Computed values

Rh7Ag intermetallic (Fm-3m) | vdW-DF3-opt2 | mean density of states in a window of roughly ±0.2 eV centred on E_F: 1.607 states/eV per atom